| compound | symmetry | system | theory | remark | result |
|---|---|---|---|---|---|
| HCO/Ir(111) with 1.9 acac nm⁻² preadsorbed | - | 1.61 nm² cell, acac: acetylacetonate | RPBE//rev-vdW-DF2 | the same calculation in rev-vdW-DF2 missed its lab check on clean surfaces | E_form (ref. CH₄(g), H₂O(g), H₂(g)) 1.81 eV |
| H* on Al/Ni-terminated NiAl(110) bearing 12.8 H* per nm² | - | 0.94 nm² cell | r²SCAN+rVV10//rev-vdW-DF2 | the same calculation in rev-vdW-DF2 missed its lab check on clean surfaces | formation energy referenced to gas-phase H₂ -0.11 eV; E_ads − E_ads(clean surface), positive if weaker 0.34 eV |
| V_O near the interface of amorphous SiO₂ deposited on monolayer MoS₂ | - | 5.1 Å into the amorphous SiO2 from interface 1, at a site bonded to 2 Si, Fermi level at the VBM of monolayer MoS2, against O2 molecules | r²SCAN+rVV10 | one site in one model; not checked against measurements | formation energy (q = +1) 5.94 eV; formation energy (q = 0) 5.30 eV |
| O interstitial at SiO₂/polar Al₀.₂₅Ga₀.₇₅N interfaces | - | 0.4 Å into the amorphous SiO2 from interface 2, the N face, (000-1), of Al0.25Ga0.75N against SiO2, bonded to 1 N + 1 Si at charge +1, bonded to 1 Al + 1 Ga + 1 Si at charge -2, Fermi level at the VBM of Al0.25Ga0.75N, against O2 molecules | HISS | one site in one model; not checked against measurements | formation energy (q = 0) -0.31 eV; formation energy (q = -1) 3.79 eV |
| O vacancy holding one H in amorphous In-W oxide (In:W = 14:1) | - | mean over sites, Fermi level at the conduction band minimum, against ½O2 and ½H2 | r²SCAN | a learned potential made the glass; not checked against measurements; single trapped electrons weren't searched, and may be lower in hybrids | defect formation energy, q = +1 2.72 eV |
| MoHCp adsorbed on Si-terminated Mo5Si3(110) | - | - | r²SCAN+rVV10//rev-vdW-DF2 | the same calculation in rev-vdW-DF2 missed its lab check | formation energy relative to Mo(s), CH₄(g) and H₂(g) 4.28 eV |
| H_i in a-Al-Sn-Zn-O (Al:Sn:Zn = 1:2:4) | - | mean over sites, Fermi level at the conduction band minimum, against ½H2 | HSE | a learned potential made the glass; not checked against measurements; some of its traps are shallow in r2SCAN, and may ionise in a larger cell | defect formation energy, q = -1 0.00 eV |
| AlH₂/Ni₂Al₃(101̄1) (Al-terminated) | - | - | r²SCAN+rVV10//rev-vdW-DF2 | the same calculation in rev-vdW-DF2 missed its lab check | E_form (ref. Al(s), H₂(g)) -0.57 eV |
| orthorhombic dinickel silicide (Ni₂Si) | Pnma, orthorhombic | neutral Ni-site vacancy, rich limits set by the pure elements or spontaneous vacancies, ignoring other compounds | RPBE on r²SCAN geometries | not checked against measurements | Ni-rich formation energy 1.13 eV; Si-rich formation energy 0.36 eV |
| atomic H adsorbed on Ru(10-15) precovered with 1.8 (EtCp) per nm² | - | 1.69 nm² cell | RPBE//rev-vdW-DF2 | the same calculation in rev-vdW-DF2 missed its lab check on clean surfaces | formation energy referenced to gas-phase H₂ -0.50 eV |
| AlCl₂ adsorbed on Al/Cu-terminated θ-CuAl₂(101) | - | - | RPBE//rev-vdW-DF2 | the same calculation in rev-vdW-DF2 missed its lab check | formation energy relative to Al(s), HCl(g) and H₂(g) -2.43 eV |
| interstitial H near the interface of Hf0.5Zr0.5O2/SiO2 on Si(001) | - | 1.7 Å into the amorphous SiO2 from interface 2, the first interface of SiO2 with Hf0.5Zr0.5O2, bonded to 1 O at charge +1, bonded to 2 Hf at charge -1, Fermi level at the VBM of Si, against H2 molecules | HISS | one site in one model; not checked against measurements | formation energy (q = +1) -0.46 eV; formation energy (q = 0) 2.52 eV |
| COOH adsorbed on Rh(111) precovered with 1.9 (Cp) per nm² | - | 1.57 nm² cell | optB88-vdW//rev-vdW-DF2 | the same calculation in rev-vdW-DF2 missed its lab check on clean surfaces | E_form (ref. H₂O(g), CH₄(g), H₂(g)) 0.99 eV |
| cyclo[CCHCHCHCH] adsorbed on Si-terminated IrSi(011) (axes b < a < c) precovered with 15.3 Si per nm² | - | 1.57 nm² cell | RPBE//rev-vdW-DF2 | the same calculation in rev-vdW-DF2 missed its lab check on clean surfaces; the surface itself rearranges; an adsorbed state may be short-lived; the layer is metastable | E_form using CH₄ gas and H₂ gas as references 6.45 eV; E_ads − E_ads(clean surface), positive if weaker -0.56 eV |
| O_i in a-In-Ga-Zn-O (In:Ga:Zn = 4:1:1) | - | at a site where it rests at charge 0 as a peroxide ion, with O bonded to In at 2.15 Å, In at 2.37 Å, and O bonded to In at 2.15 Å, In at 2.28 Å, In at 2.38 Å, Fermi level at the conduction band minimum, against ½O2 | r²SCAN | a learned potential made the glass; not checked against measurements, and a related check on crystals missed; a single hole may be bound too weakly; one site in one model; includes a lasting rearrangement of the glass | defect formation energy, q = -1 0.11 eV |
| O interstitial defect in the vicinity of the monoclinic HfO₂(001)/a-SiO₂ interface | - | 2.1 Å into the monoclinic HfO2 from interface 1, bonded to 1 O at charge +2, bonded to 1 Hf + 2 Si at charge -2, Fermi level at the VBM of monoclinic HfO2, against O2 molecules | HSE | one site in one model; includes a wider rearrangement of the stack; the defect moves or rebonds away from this site; its depth differs with its charge; not checked against measurements | formation energy (q = +2) -3.04 eV |